Computed values

According to PBEsol+D3(BJ), Cd2Mg3Te6Zn (Cm, monoclinic) (remark: doubtful: it includes the strain energy of another functional's geometry) has an energy of mixing from MgCdTe2 and MgZnTe2 in the R3m structure of -2.584 meV/atom.